{"formula": "monoclinic zirconium dioxide", "sg": "No. 14", "case": "defect pair of niobium replacing zirconium and hydrogen in an interstitial position, charge +1, spin 1/2, about C1 symmetry, nucleus: Zr with 7 O at 2.05 to 2.26 Å, 3.54 Å from the atom with the most spin", "xc": "hybrid DFT (HSE06)", "remark": "hardly checked against measurements for such a metal; the isotropic part is numerically unsure by about 3 MHz; the isotropic part lacks core polarization", "zirconium-91 principal hyperfine coupling (smallest in magnitude) [MHz]": -5.90, "⁹¹Zr principal hyperfine coupling constant of intermediate magnitude [MHz]": -6.81, "⁹¹Zr hyperfine interaction tensor eigenvalue of greatest magnitude [MHz]": -7.85}